Simulation summary

Calculations on monoclinic CaAs$_2$N$_4$ [Cc] with PBEsol yield an elastic Debye temperature of 423.9 K.